First-principles data

formula  space group  system  method  formation energy from the elements [eV/atom]
beta-InSe  P63/mmc  sheet, 1 layer  r2SCAN+D3(BJ)-ATM+SOC  -0.62